First-principles data

gaseous Ru(acac)3 (name: tris(acetylacetonato)ruthenium) was studied in ωB97X-D3(BJ), where its length of the shortest bond between central Ru and ligand O equals 1.995 angstrom, its center-to-ligand d<sub>max</sub>(Ru–O) equals 2.023 angstrom, its narrowest O–Ru–O angle equals 87 deg and its ∠(O–Ru–O)_max equals 178 deg.

Within PBE0-D3(BJ), gaseous Ru(tfac)3 (tfac: trifluoroacetylacetonato) is found to have a shortest Ru-O distance, centre to ligand of 1.991 angstrom, a max. Ru-O bond length (central atom to ligand) of 2.013 angstrom, a q<sub>IAO</sub> of the central Ru of 1.28 e and a QTAIM charge on the central Ru of 1.72 e.

gaseous RuO3F2⁻ (doublet, anion of: difluorotrioxoruthenium) was studied in ωB97X-D3(BJ), where its length of the shortest bond between central Ru and ligand O equals 1.672 angstrom, its center-to-ligand d<sub>max</sub>(Ru–O) equals 1.697 angstrom, its distance from the ruthenium centre to a ligand fluorine atom equals 1.956 angstrom, its θ_F-Ru-F equals 179 deg, its narrowest F–Ru–O angle equals 89 deg and its largest F–Ru–O bond angle equals 90 deg.

Within ωB97X-D3(BJ), gaseous Ru(acac)3⁺ (triplet, cation of: tris(acetylacetonato)ruthenium) is found to have a length of the shortest bond between central Ru and ligand O of 1.952 angstrom, a center-to-ligand d<sub>max</sub>(Ru–O) of 1.975 angstrom, a narrowest O–Ru–O angle of 89 deg and a ∠(O–Ru–O)_max of 180 deg.

gaseous Ru(acac)2(cod) (acac: acetylacetonato, cod: 1,5-cyclooctadiene) was studied in PBE0-D3(BJ), where its shortest Ru-O distance, centre to ligand equals 2.059 angstrom, its max. Ru-O bond length (central atom to ligand) equals 2.071 angstrom, its shortest Ru-C distance, centre to ligand equals 2.165 angstrom, its max. Ru-C bond length (central atom to ligand) equals 2.169 angstrom, its q<sub>IAO</sub> of the central Ru equals 1.03 e and its QTAIM charge on the central Ru equals 1.27 e.

Within ωB97X-D3(BJ), gaseous Ru(acac)2(CO)⁻ (doublet, anion of: bis(acetylacetonato)(carbonyl)ruthenium) is found to have a length of the shortest bond between central Ru and ligand O of 2.078 angstrom, a center-to-ligand d<sub>max</sub>(Ru–O) of 2.311 angstrom, a distance from the ruthenium centre to a ligand carbon atom of 1.805 angstrom, a narrowest C–Ru–O angle of 93 deg, a largest C–Ru–O bond angle of 174 deg and a narrowest O–Ru–O angle of 83 deg.

gaseous Ru(OH)3⁺ (triplet, cation of: trihydroxoruthenium) was studied in ωB97X-D3(BJ), where its length of the shortest bond between central Ru and ligand O equals 1.771 angstrom, its center-to-ligand d<sub>max</sub>(Ru–O) equals 1.785 angstrom, its narrowest O–Ru–O angle equals 117 deg and its ∠(O–Ru–O)_max equals 126 deg.

Within PBE0-D3(BJ), gaseous Ru(acac)2(CO)2 (acac: acetylacetonate) is found to have a shortest Ru-O distance from centre to ligand of 2.045 angstrom, a length of the longest bond between the Ru center and a ligand O atom of 2.059 angstrom, a central Ru to ligand C bond distance of 1.862 angstrom, a q<sub>IAO</sub>(Ru) of the central atom of 0.92 e and a Bader charge of the central Ru atom of 1.40 e.